Calculated properties

With r2SCAN, we obtain for magnesium on the gallium site (Mg_Ga) in wurtzite gallium nitride (charge -1, atom: Ga with 4 N at 1.91 to 1.96 Å, 3.2 Å from the defect) a ground-state q_Bader(Ga) of 1.61 e and a change in Ga Bader charge relative to the perfect crystal of 0.00 e. Calculations on O adatom on freestanding monolayer MoS2 (coverage of 0.72 nm⁻²) with ωB97M-V//r2SCAN+rVV10 (remark: not checked against measurements) yield an adsorption energy E_ads (negative = exothermic) of -3.06 eV and an adsorption energy E_ads, with ½ E(O2) as the adsorbate reference of -0.39 eV. Calculations on the aqueous cleavage of the Si-O bond of Si(CH3)(OCH3)(CH2OC(O)(C(CH3)(=CH2)))-OCH3 by acid hydrolysis with H3O⁺ (3 additional explicit water molecules, 1 M etchant, associative mechanism) with LC-ωPBE-D3(BJ)/SMD//B3LYP-D4 (remark: this method missed its lab check; probably too high, as the hydronium must stay beside the bond) yield an overall free-energy barrier ΔG‡ (25 °C, largest climb from the reactants or any earlier minimum) of 69.1 kJ/mol and a log10 of the pseudo-first-order Eyring rate constant per bond in s⁻¹ at 25 °C and 1 mol/L etchant of 0.7. With ωB97M-V//ωB97X-D3(BJ), we obtain for gaseous TiF(OH)3 (name: fluorotrihydroxotitanium) a cation energy change on optimisation from the neutral molecule's geometry of -1.18 eV. Calculations on an O atom (bonded to 4 In; 3.04 Å from the defect) at an O vacancy (charge +2; the missing O was bonded to 3 In; nearest metals In at 1.9 Å, In at 2.3 Å, In at 2.4 Å, In at 3.1 Å and Ga at 3.2 Å) in amorphous ternary oxide containing indium and gallium in a mole ratio of 1 to 1 with HSE06 on r2SCAN geometries (remark: such values missed their lab check; a learned potential made the glass) yield a ¹⁷O quadrupolar coupling constant C_Q of 1.58 MHz. Calculations on initially bare amorphous InGaZnO4, after replacing 3.4 O per nm² by S (1.16 nm² cell) with r2SCAN+rVV10 (remark: one patch of a glass that a learned potential made) yield a mean net atomic charge (Bader) before modification, surface In that gains 2 added S neighbours of 1.84 e, a post-modification mean Bader charge of surface In bound to 2 added S of 1.51 e, an average initial length of the In–O back bonds left unbroken by the modification, for surface In atoms that bond to 2 added S of 2.184 Å and a mean interatomic distance along intact In–O back bonds in the modified surface, for surface In binding 2 added S of 2.185 Å. Calculations on an O atom (bonded to 3 In; 3.61 Å from the defect) at interstitial H (charge -1; as H on metal; nearest metals Zn at 1.7 Å, In at 2.0 Å, Ga at 2.5 Å, Zn at 3.0 Å and In at 3.1 Å) in amorphous oxide with a metal composition of In:Ga:Zn = 4:2:3 with r2SCAN (remark: such values missed their lab check; a learned potential made the glass; usually not the lowest form at this charge; includes a lasting rearrangement of the glass) yield a ¹⁷O quadrupolar coupling constant C_Q of 6.18 MHz and a quadrupole asymmetry parameter η of 0.23. Calculations on the ligand transfer F* + Hhfac → hfac* + HF, which hands hfac to a top Al atom (originally bonded to 3 O and 3 F) on fluorinated α-Al2O3 (0001) surface with an F coverage of 15.3 nm⁻² (simulation cell with a 1.37 nm² cross-section parallel to the surface) with ωB97M-V//r2SCAN+rVV10 (remark: not checked against measurements) yield an E_ads before reaction (negative = bound) of -0.54 eV and an E_rxn for the most stable form of the surface found, isolated reactants to isolated products of 1.39 eV. Calculations on gaseous TiF4(NMe3) (name: tetrafluoro(trimethylamine)titanium) with binary-encounter-Bethe (BEB) theory on Hartree-Fock orbitals with an ωB97M-V threshold (remark: not checked against measurements; Hartree-Fock's electronic state may differ from DFT's) yield an electron-impact TICS at 12 eV of 0.126 Å², an electron-impact TICS at 15 eV of 0.433 Å², an electron-impact TICS at 20 eV of 2.56 Å², an electron-impact TICS at 30 eV of 7.68 Å², an electron-impact TICS at 50 eV of 13.0 Å² and an electron-impact TICS at 70 eV of 14.9 Å². With r2SCAN + Boltzmann transport with a constant relaxation time, we obtain for Ca3Ir4Ge4 (No. 217) (r2SCAN lattice parameters and atomic positions) (remark: this method missed its lab check on Hall coefficients for a constant mean free path) a 295 K ordinary Hall coeff. (low field, − for electrons, + for holes) of -20.8 ×10⁻¹⁰ m³/C. With RPBE//r2SCAN+rVV10, we obtain for the etch step *RuF3 + *F → RuF4(g) (the Ru is an adatom, and takes F from the terrace) on Ru(0001) with 4.0 F per nm² on its terrace (1.01 nm² cell) (remark: not checked against measurements; the open-shell product is less sure) a reaction energy including product desorption of 2.79 eV. With LDA, we obtain for ZrO2:Ge (Pca2₁, Ge on 6.25% of cation sites) (one Zr30Ge2O64 quasi-random supercell as a single-domain (111) film, equibiaxial strain of -1%, Voigt axes set with 1 on the long axis and 3 on the polarization vector counted from the fluorite structure) (remark: not checked against measurements) a piezoelectric coefficient e33 of -2.38 C/m², a piezoelectric coefficient e31 of -1.70 C/m², a piezoelectric coefficient e32 of -2.27 C/m², a piezoelectric coefficient e15 of -0.25 C/m² and a piezoelectric coefficient e24 of 1.00 C/m².